According to DFT (r2SCAN), halite-type AlN with scandium replacing 33.3% of the host cations (0 GPa, Al32Sc16N48 quasirandom supercell, single configuration) (remark: the same calculation in r2SCAN+rVV10 missed its lab check) has a relative energy (wurtzite phase = 0) of 94.4 meV per formula unit.

At the DFT (PBEsol) level, tetragonal (P42/nmc) ZrO2 with Be on 3.12% of the cation sites and compensating vacancies on 1.56% of the O sites (clamped to the polar phase's (111) plane at -2% biaxial strain, in its own lowest orientation, one quasi-random Zr31BeO63 cell) (remark: not checked against measurements) shows a shortest pseudocubic lattice parameter of 5.057 Å, an intermediate axis length of the pseudocubic unit cell of 5.058 Å and a longest pseudocubic lattice parameter of 5.186 Å.

At the RPBE//rev-vdW-DF2 level, the reaction Ni(cyclo[C(CHCH3)CHCHCHCH])(EtCp)* → Ni(EtCp)* + cyclo[C(CHCH3)CHCHCHCH]* on Ni-terminated δ-Ni2Si(100) (axes b < a < c) (remark: the saddle has no imaginary mode on a rigid slab; the barrier may be too low, as DFT didn't follow the whole path) shows an activation barrier relative to the adsorbed reactant of 0.69 eV.

According to r2SCAN+rVV10, the reaction C2H5O* + H2O → EtOH + OH* at a full inhibitor layer of ethanol (bound by EtOH → C2H5O* + ½ H2; 6.7 per nm²) on TiN(100) (clean surface) (lateral cell area: 1.78 nm²) (remark: this method missed its lab check on layers' densities and losses; the reference surface relaxed to a lower form) has a ΔE‡ (from the adsorbed state) of 0.19 eV, a transition-state energy referenced to the reactants at infinite separation of -0.88 eV, an E(adsorbed products) − E(separated reactants) of -0.89 eV, a reaction energy between isolated reactants and isolated products of 0.51 eV and a product desorption energy of 1.40 eV.

According to transition-state theory with Eckart tunneling on PW6B95-D3(BJ)//ωB97X-D3(BJ), the protonolysis reaction SiCl4(g) + H2O2(g) → SiCl3OOH(g) + HCl(g) (remark: the same calculation in ωB97M-V missed its lab check on rates) has a log10 k at 100 °C (high-pressure limit, k in cm³ molecule⁻¹ s⁻¹) of -28.1, a log10 k at 200 °C (high-pressure limit, k in cm³ molecule⁻¹ s⁻¹) of -25.0, a log10 k at 300 °C (high-pressure limit, k in cm³ molecule⁻¹ s⁻¹) of -23.0 and a log10 k at 400 °C (high-pressure limit, k in cm³ molecule⁻¹ s⁻¹) of -21.6.

According to hybrid DFT (HSE06), N on O's site in amorphous In-Ga oxide (In:Ga = 2:1) (mean over 5 sites with 2 In + 1 Ga around the replaced O) (remark: a learned potential made the glass; not checked against measurements, and a related check on crystals missed; the RPA puts such levels lower in energy) has a (−1/+1) CTL below the CBM of 0.54 eV.

According to rev-vdW-DF2, the transition state for O penetration into the Pd(100) surface (1.6 oxygen atoms nm⁻², on the path linking the energetically preferred shallow (≤ 2.15 Å) and deeper (2.15–4.3 Å) subsurface positions) has a smaller of the two oxygen normal-mode frequencies transverse to the reaction path with the host immobilized of 407 1/cm and an upper transverse-mode frequency of oxygen in the rigid-lattice approximation of 569 1/cm.

At the r2SCAN+rVV10//rev-vdW-DF2 level, the reaction Rh(acac)3* → Rh(CH3C(O)CHC(CH2)O)(acac)2* + H* on Rh(111) precovered with 5.7 CO per nm² (1.57 nm² cell, acac: acetylacetonate) (remark: the same calculation in rev-vdW-DF2 missed its lab check on clean surfaces' barriers; the slab's lower magnetic state isn't used) shows an activation barrier relative to the adsorbed reactant of 0.31 eV and a coverage-induced shift of the transition-state energy from its clean-surface value, both relative to the gas phase of -0.22 eV.